{"formula": "orthorhombic platinum silicide(001) surface", "sg": "Pnma", "case": "5.9 Å thick film", "xc": "DFT-PBEsol", "work function [eV]": 4.74, "lab value": "PtSi (Pnma): work function 5.4 eV (300 K)"}
{"formula": "Ti2V2CN(100) surface", "sg": "C2/m", "case": "10.2 Å thick film", "xc": "optB88-vdW", "work function [eV]": 3.04}
{"formula": "B20 cobalt monosilicide(001) surface", "case": "8.9 Å thick film", "xc": "DFT (LDA)", "work function [eV]": 4.73, "lab value": "CoSi (P213): work function 4.87 eV (polycrystal)"}
{"formula": "FeB-type titanium monosilicide(001) surface", "case": "10.0 Å thick film", "xc": "DFT-PBEsol", "work function [eV]": 4.13}
{"formula": "TiNbCN(11-20) surface", "sg": "R3m", "case": "4.6 Å thick film", "xc": "DFT-PBE", "work function [eV]": 3.79}
{"formula": "SiC", "sg": "P63/mmc", "case": "(10-10) surface, 7.4 Å film", "xc": "DFT-PBEsol", "work function [eV]": 6.07, "lab value": "SiC (phase not stated): work function 3.5 eV (thermionic emission)"}
{"formula": "Fe2CoNi", "sg": "P4/mmm", "case": "(110) surface, 8.2 Å film", "xc": "DFT-PBE", "work function [eV]": 4.71}
{"formula": "TaSiC2(11-20) surface", "sg": "P6_3mc", "case": "8.0 Å thick film", "xc": "DFT-PBEsol", "work function [eV]": 4.03}